SiH4 adsorbed on Mo(110) with an I precoverage of 6.2 nm⁻², surface cell area 1.12 nm²
functional: rev-vdW-DF2
remark: the layer rearranges into a higher form than its reference, and a lower one may exist; it may split as it lands
net Bader charge on the adsorbate: -0.62 e
work function change on adsorption: 0.21 eV
highest harmonic wavenumber of the adsorbate: 2123 cm-1

adsorbed IrO(CH2CHCHCH2) on Ir(100)
functional: rev-vdW-DF2
remark: some starts fell apart, so it may be short-lived
net Bader charge on the adsorbate: -0.51 e
work function change on adsorption (one adsorbate per 1.19 nm²): -0.74 eV
highest harmonic wavenumber of the adsorbate: 3015 cm-1

HCOO adsorbed on the Rh(211) surface precovered with 2.8 × 10^14 CH2CHCH2/cm², surface cell area 1.07 nm²
functional: rev-vdW-DF2
net Bader charge on the adsorbate: -0.60 e
work function change on adsorption: -0.06 eV
highest harmonic wavenumber of the adsorbate: 2926 cm-1

RuOF4 adsorbed on Ru(0001) precovered with 11.8 H per nm², 1.02 nm² cell
functional: rev-vdW-DF2
net Bader charge on the adsorbate: -1.62 e
work function change on adsorption: 1.26 eV
highest harmonic wavenumber of the adsorbate: 603 cm-1

CCO adsorbed on the Al/Ru-terminated RuAl(110) surface
functional: rev-vdW-DF2
net Bader charge on the adsorbate: -0.86 e
work function change on adsorption (one adsorbate per 1.01 nm²): 0.29 eV
highest harmonic wavenumber of the adsorbate: 2068 cm-1